Simulation summary

[PET-MAD-S 1.6 (machine-learned potential)] BaMg2AsBi in P3m1, #156: cell volume per atom = 30.6 A^3/atom